Computed values

When Ge5Se2Te3 [R-3m] is calculated with WC (remark: doubtful: the gap is so narrow that the bands may be inverted), the electron effective mass is 0.09 electron masses.
We ran PBE on LaLuTa2O8 [C2] and found that its calculated band gap is 4.00 eV.
We ran PBEsol on CdSiN2 [R3m] (on the lattice of ZnSiN2) and found that its calculated smallest direct gap is 0.203 eV.
When tetragonal niobium arsenide (NbAs) [I4$_1$md] (at the lattice parameters of NbP) is calculated with AM05, the shear modulus (Hill average) is 113.6 GPa, the Young's modulus (Hill average) is 299.6 GPa, the elastic constant C11 is 420.5 GPa, the elastic constant C12 is 255.2 GPa, the elastic constant C13 is 211.4 GPa and the elastic constant C33 is 322.8 GPa.